Simulation summary

At the CHGNet 0.3.0+D3(BJ) (machine-learned potential) level, a freestanding sheet of gallium monosulfide (on the lattice of GaSe) (remark: without LO-TO splitting) shows a highest-frequency Γ mode without LO–TO splitting of 235 1/cm.
According to DFT (PBEsol), MoPbO2S (space group P4/mmm, tetragonal) has a theoretical density of 7.959 g/cc, a mean NN distance of 2.235 Å, a lattice parameter a of 3.954 Å, a unit-cell edge length c of 4.900 Å and a Pb-site bond length averaged over the 12 nearest neighbours of 3.031 Å.
According to DFT (PBEsol), Ti2NbCN2 (space group P3m1) has a ΔE_f of -1.5 eV atom⁻¹.
According to DFT (PBE), BiLi6CsO6 (space group R-3m, rhombohedral) has an ε_s of 10.
According to DFT (PBEsol), Cu7AuO4 (space group P2/m, monoclinic) has a ΔE_f of -0.4 eV atom⁻¹.
At the PET-OMat-S+D3(BJ) (machine-learned potential) level, Bi2OS2 (space group P4/nmm) shows an atomic volume of 22 Å³/atom.
At the rev-vdW-DF2 level, PbSi3C2Ge2 (space group P3m1, trigonal) (on the lattice of SnSi3C2Ge2) shows a computed band gap of 0.0 eV.
According to revPBE, Cu4NaSe3 (space group P4/mmm, tetragonal) has a ΔE_f of -0.3 eV atom⁻¹.
According to DFT (PBE), LaBa2SbO6 (space group R-3, rhombohedral) (+1% biaxial strain in the (0001) plane) (remark: doubtful) has an electron effective mass m* of 0.67 m_e.
At the DFT (PBEsol) level, Ge3Zr2TiO9 (space group Amm2, orthorhombic) shows a ΔE_f of -2.3 eV atom⁻¹.
According to GFN1-xTB (tight binding), NiCoSi4 (space group P4/mmm, tetragonal) (-1.2% biaxial strain in the (001) plane) has a strain energy of 0.703 meV atom⁻¹ and a direction-averaged in-plane stress σ_ip (positive for tension) of -1.021 GPa.
According to DFT (PBE), a sheet of BiGe2SbS5 has a ΔE_f of -0.3 eV atom⁻¹.
According to PBE+D3, ordered In0.5Ga0.5S (space group R3m, rhombohedral) has an atomic volume of 24 Å³/atom.
According to WC, HfSi2O6 (space group C222, orthorhombic) has a computed E_g^dir of 5.380 eV.
At the DFT (PBEsol) level, WNb3C2 (space group Cm, monoclinic) shows an atomic volume of 13 Å³/atom.
According to r2SCAN meta-GGA, Al2GaScN4 (space group P-42m, tetragonal) has a frequency of the lowest Γ-point optical mode (negative values denote imaginary frequencies) of 230.2 1/cm.